compound & space group & system & theory & electron band mass [m0] \\
\hline
orthorhombic Ca3Mn2O7 & Cmc21 & uniaxially strained by +1.5% along [001] & PBEsol & 1.36 \\